Calculated properties

Formula	System	Theory	Remark	VBM of the upper half of the slab vs. vacuum [eV]	E_CBM − E_vac for the slab's top half [eV]
otherwise bare amorphous HfO2 slab carrying 15.1 adsorbed HCl per nm²	1.20 nm² supercell	r²SCAN+rVV10	a rebuilt layer, which a real surface needn't reach; one patch of a glass that a learned potential made	-7.97	-3.79